Computed values

Calculations on the reaction O-Hf(NEtMe)3* + H2 → O-HfH(NEtMe)2* + HNEtMe (co-reactant's ligand exchange; following O-H* + Hf(NEtMe)4 → O-Hf(NEtMe)3* + HNEtMe; the grafted Hf is bonded to one O and one OH of the surface) on low-cristobalite SiO2(101) with 4.9 single silanol groups per square nanometre (1.63 nm² cell) with HSE06-D3(BJ)//r2SCAN+rVV10 (remark: not checked against measurements) yield an adsorption energy before reaction (negative if bound) of -0.11 eV, a reaction energy (from the separated reactants to the separated products) of 0.96 eV, a reaction energy (from the separated reactants to the separated products, at the best site found) of 0.82 eV, a reaction energy (from the separated reactants to the adsorbed products, before desorption) of 0.24 eV and a desorption energy of the gaseous product of 0.71 eV.
With HSE06-D3(BJ)//r2SCAN+rVV10, we obtain for the reaction SbH3(g) → SbH2* + H* (dissociative adsorption) at two neighbouring top atoms (bare Si and bare Si) on otherwise H-terminated Si(111) (1.15 nm² cell) (remark: not checked against measurements) an adsorption energy before reaction (negative if bound) of -1.01 eV and a reaction energy (from the separated reactants to the product) of -3.09 eV.